Calculated properties

formula  space group  system  theory  remark  result
AgNiF₂  R3̄m  -  r2SCAN meta-GGA  -  Θ_CW 56 K
AgSnO(AsO4)  C2/c  Sb on Sn's site, in equilibrium with the phases into which the crystal would decompose  r2SCAN with HSE06 band edges  further charges may be stable  E_form (E_F at midgap) -0.17 eV